Crystal; Symmetry; Case; Theory; Remark; Result
disilicon dinitride oxide; -; O knock-on, sinoite phase, lattice parameters c < b < a, knock-on atom bound to 2 Si, supercell of 200 atoms at 0 K, launched with 13.1 eV roughly 3° from [0-10] and 100° from head-on toward a bonded neighbour, single run; r²SCAN molecular dynamics; -; "excess potential energy over the defect-free crystal at t = 2.68 fs 0.51 eV; excess potential energy over the defect-free crystal at t = 4.48 fs 1.40 eV; excess potential energy over the defect-free crystal at t = 6.29 fs 2.58 eV; excess potential energy over the defect-free crystal at t = 8.17 fs 3.90 eV; excess potential energy over the defect-free crystal at t = 12.26 fs 6.33 eV; excess potential energy over the defect-free crystal at t = 18.45 fs 8.74 eV"
4H-SiC (P63mc) with Sb on 1.56% of the C sites (7.6×10²⁰ cm⁻³); -; periodic array of neutral dopants, site beside 4 Si (hexagonal), at the undoped r2SCAN lattice, a competing form, moved to the site beside 4 Si (quasi-cubic), site symmetry 3m; r²SCAN; not checked against measurements; "energy relative to the preferred configuration with 3m site symmetry 0.04 eV; average Sb nearest-neighbor distance 2.316 angstrom; Sb off-center displacement 0.04 angstrom"
SiH4 adsorbed on α-cristobalite SiO2(101) with 4.9 OCH3 per nm²; -; molecular adsorption, coverage 0.61 nm⁻²; RPA+rSE@PBEsol//r²SCAN+rVV10; not checked against measurements; E_ads (negative for stable adsorption) -0.25 eV
PdAl; P2_13; substitutional Pd on the Al sublattice paired with a single Al vacancy; r²SCAN; this method missed its lab check on diffusion in compounds; effective defect formation energy in the stoichiometric compound at 300 °C 3.07 eV
InGaZnO4; P2/m; Mg on Zn's site next to interstitial O, Ga and Zn ordered in rows, charge +1, spin 1/2, about Cs symmetry, nucleus: O with 2 Ga at 1.86 to 2.14 Å, 1 Mg at 1.97 Å and 1 Zn at 1.98 Å, 2.58 Å from the atom with the most spin, mean of 2 alike; PBEsol on HSE06 geometries; -; "isotropic part of the ¹⁷O hyperfine tensor -4.75 MHz; axial component of the ¹⁷O hyperfine tensor, (A∥ − A_iso)/2 -9.24 MHz; eQV_zz/h at the ¹⁷O nucleus -2.62 MHz; integrated spin magnetization in the atom's Voronoi volume 0.055 electrons"
single W adatom supported on a WSe2 monolayer sheet; -; -; r²SCAN+rVV10; "this method missed its lab check on barriers; the adatom is metastable, as it's lower once it enters or rearranges the surface"; adatom migration barrier for hopping in the most favourable direction 0.236 eV
H-covered Si(001)-2×1; -; "reaction SiHCl3(g) + H* → SiHCl2* + HCl(g) (exchange with a surface group; the two bonds swap partners) at a surface Ge atom next to Si, 2.36 nm² surface cell"; HSE06-D3(BJ)//r²SCAN+rVV10; not checked against measurements; "precursor-state adsorption energy before reaction (negative = bound) -0.40 eV; E_rxn (separated products vs. separated reactants) 0.22 eV; ΔE_rxn from the separated reactants to the adsorbed products, prior to desorption 0.03 eV; energy required to desorb the gaseous product 0.19 eV"
Σ9 (114)[1-10] symmetric tilt grain boundary in fluorite NiSi2; -; -; r²SCAN + Landauer transport; "this method missed its lab check on pure metals' clean boundaries; a lower structure may exist"; "specific resistance 4.45 fΩ m²; electron reflection coefficient R (mean) 70.3 %; Landauer conductance divided by cross-sectional area 0.1578 ×10¹⁵ S/m²"
cubic aluminum arsenide; -; arsenic monovacancy (V_As), N_defect = 1e20 cm^-3, charge state +1, free-carrier scattering omitted; PBEsol (partly with r²SCAN force constants) + T-matrix and Boltzmann transport; "the same calculation in r2SCAN missed its lab check on dopants that give free carriers; the defect's scattering is probably a little low; a lower structure may have been missed; this charge state may not be the stable one; rough, as an atom is too loosely held to be harmonic"; "mean defect scattering rate of 0.5 THz phonons 1.0 ns⁻¹; mean defect scattering rate of 1 THz phonons 380 ns⁻¹; mean defect scattering rate of 1.5 THz phonons 48 ns⁻¹; mean defect scattering rate of 2 THz phonons 43 ns⁻¹; mean defect scattering rate of 3 THz phonons 93 ns⁻¹; mean defect scattering rate of 4 THz phonons 100 ns⁻¹"
the gas-phase dissociative electron attachment e⁻ + InHFCl → InHCl + F⁻; -; -; ωB97M-V//ωB97X-D3(BJ); not checked against measurements; Eth (thermochemical, 0 K) 1.47 eV
transition state (TS) of WF6(g) + Si(NH2)4(g) → W(NH2)F5(g) + SiF(NH2)3(g); -; "singlet path; second reactant: a molecular model of an amino group; surface modeled: silicon nitride"; ωB97X-D3(BJ); -; "bond-forming Si···F distance 1.96 angstrom; Mayer bond order (MBO) of the Si–F bond being formed 0.41"
gas-phase reaction BH3 → BH + H2; -; -; ωB97M-V; -; "absolute wavenumber of the transition state's imaginary normal mode 247 1/cm; shortest B-H distance in the transition state (breaking bond) 1.804 Å; longest B-H distance in the transition state (breaking bond) 2.023 Å; length of the incipient H-H bond at the saddle point 0.771 angstrom"
an isolated pair of neutral N and Kr atoms; -; lowest electronic state found, spin-unrestricted; scalar-relativistic r²SCAN; -; "net number of unpaired electrons at 0.5 Å 1; net number of unpaired electrons at 0.6 Å 1; net number of unpaired electrons at 0.7 Å 1; net number of unpaired electrons at 0.8 Å 1; net number of unpaired electrons at 0.9 Å 1; net number of unpaired electrons at 1 Å 1"
interface-adjacent O vacancy for o-Hf0.5Zr0.5O2(100) on a-Al2O3; -; 0.0 Å into the amorphous Al2O3 from interface 1, total charge 0, reaction: among the atoms of the O vacancy + H2, a step that breaks Al-H and Al-H and forms Zr-H and Hf-H; HISS + transition-state theory with a kT/h prefactor; "one path at one site in one model; a more direct path may be much lower; a higher saddle may be missing; more than one step, with one saddle converged; not checked against measurements"; "log10 of the ZPE-corrected forward rate constant in s⁻¹ at 125 °C -0.6; log10 of the ZPE-corrected forward rate constant in s⁻¹ at 400 °C 5.1"
initially bare wurtzite ZnO(10-10) after substitution of 8.9 O/nm² by S; -; 1.34 nm² surface cell; r²SCAN+rVV10; "a rebuilt layer, which a real surface needn't reach; from a provisional projection"; "⟨ICOHP⟩ of intact Zn–O back bonds, before modification, surface Zn sites taking up 1 added S -2.04 eV; post-modification mean ICOHP of surviving back bonds to O at surface Zn bonded to 1 added S -2.02 eV"
cyclo[C(CH2CH3)CH2CH2CH2CH2] adsorbed on Ru(0001); -; -; RPBE//rev-vdW-DF2; "the same calculation in rev-vdW-DF2 missed its lab check; some starts fell apart, so it may be short-lived"; formation energy referenced to gas-phase CH4 and H2 7.26 eV
silicon-I; -; Br_Si, N_defect = 1e20 cm^-3, charge state +1, free-carrier scattering omitted; r²SCAN + T-matrix and Boltzmann transport; "this method missed its lab check on dopants that give free carriers; rough, as its electronic state depends on the k-points"; "LTC at 300 K with the defect modelled solely by its mass difference ΔM 97.9 W/(m K); lattice thermal conductivity κL at 300 K including only the force-constant perturbation of the defect 75.1 W/(m K)"
tetragonal lead titanate; -; Co_i; DD-RSH-CAM; "a lower state may be missing; less sure for a partly filled d or f shell; this method missed its lab check"; "trap level Et − Ev (+2/+3) 0.58 eV; trap depth Ec − Et (+2/+3) 3.30 eV; trap level Et − Ev (+1/+2) 2.79 eV; trap depth Ec − Et (+1/+2) 1.09 eV"
the gas-phase dissociation SnHEt3⁺ → SnHEt2⁺ + C2H5; -; -; ωB97M-V//ωB97X-D3(BJ); not checked against measurements; dissociation energy D_0 1.05 eV
gas-phase ligand-exchange reaction SiH(CH3)3 + AlCl3 → SiHCl(CH3)2 + Al(CH3)Cl2; -; -; transition-state theory with Eckart tunneling on r²SCAN-D4//ωB97X-D3(BJ); not checked against measurements; "decadic logarithm of the reaction rate constant in cm³ per molecule per second at 100 °C in the high-pressure limit -29.4; decadic logarithm of the reaction rate constant in cm³ per molecule per second at 200 °C in the high-pressure limit -26.3; decadic logarithm of the reaction rate constant in cm³ per molecule per second at 300 °C in the high-pressure limit -24.2; decadic logarithm of the reaction rate constant in cm³ per molecule per second at 400 °C in the high-pressure limit -22.8"
gas-phase reaction MoF6 + C6H5OH → Mo(OC6H5)F5 + HF; -; "second reactant: a molecular model of a phenolic hydroxyl; surface modeled: an oxidised carbon mask, or a resist"; ωB97X-D3(BJ); -; "entropy of activation at 298 K with respect to the free reactants (singlet channel, 1 bar standard state) -177.4 J/(mol K); ZPE correction to the singlet barrier height measured from the isolated reactants -1.9 kJ/mol"
Ag; Fm-3m; free-standing 1.19 nm thick (111) film, 5 atomic layers; PBEsol on rescaled r²SCAN geometries; this method missed its lab check on elements' work functions; WF 4.58 eV
bare Cu(111); -; "reaction Zr(NMe2)4 → C8H23N4Zr* + H* (by C-H scission; Zr(NMe2)4 = tetrakis(dimethylamido)zirconium), 0.88 nm² cell"; r²SCAN+rVV10; not checked against measurements; ΔEr for forming the adsorbed products from the non-interacting reactants, with the surface annealed -1.49 eV
AlN(0001) with 75% of the surface Al atoms bearing NH2 and 25% bearing NH3; -; reaction N-H* + RuCpEt(CO)2 → N-Ru(C5H5)(CO)2* + C2H6 (RuCpEt(CO)2 = dicarbonyl(cyclopentadienyl)(ethyl)ruthenium), 1.00 nm² supercell; r²SCAN+rVV10; "not checked against measurements; the polar slab has an unscreened field"; "final-state energy with products adsorbed, relative to reactants at infinite separation 0.13 eV; reaction energy including product desorption, relative to the separated reactants 0.46 eV; energy of desorption of the volatile product 0.33 eV"